We ran DFT (r2SCAN) on Y2Hf2Sn2N in I4/mmm and found that its average interband contribution to Im(ε) in the 800–2500 nm range is 26.
When CrUSe4 in P2/m is calculated with r2SCAN+rVV10, the electron effective mass along the b axis is 2.5 m0 and the effective mass of electrons along the crystallographic a axis is 6.8 m0.
We ran DFT (r2SCAN) on ZrZnAl2 in P4/mmm and found that its abs. cross section per particle volume (small sphere in water, 400–700 nm) is 12 μm²/μm³ and its abs. cross section per particle volume (small sphere in water, 700–1350 nm) is 7.5 μm²/μm³.
We ran DFT (r2SCAN) on Fe6Pd5Pt in Immm and found that its μ0M is 1.49 T and its electron spin polarisation at εF is -60 %.
We ran DFT (r2SCAN) on BaSrCa4 in F-43m and found that its average interband contribution to Im(ε) in the 800–2500 nm range is 38.
When NaBr·2H2O in P21/c is calculated with r2SCAN+rVV10, the unsigned quadrupole coupling constant (QCC) of Br is 21.7 MHz and the max. NQR freq. (Br) is 11.1 MHz.
When RbTlF2 in Pmc21 is calculated with hybrid DFT (HSE06), the theoretical electronic band gap is 3.96 eV.
When NaP7 in I41/acd is calculated with DFT (r2SCAN), the enthalpy of formation is -0.21 eV/atom.
When Sc2RhAg in P4/mmm is calculated with DFT (r2SCAN), the L* is 67, the CIELAB a* (+ red, − green) is 10, the yellowness (b*) is 1 and the C* (CIELAB color) is 10.
When MgFeCl5 in C2/c is calculated with r2SCAN+U+rVV10, the mh* along c is 5.5 m0, the effective mass of holes normal to the (100) plane is 12 m0 and the b-axis hole mass mh,b is 42 m0.
We ran DFT (r2SCAN) on FeMo6Se8 in P1 and found that its principal component of the electric field gradient at the iron site is -4.85 ×10²¹ V/m² and its EFG asymmetry parameter η at the Fe site is 0.46.
We ran DFT (r2SCAN) on the 193Ir Mössbauer effect in LaIrAs2 in R-3m and found that its Ir isomer shift δ (vs. Ir metal) is -0.69 mm/s.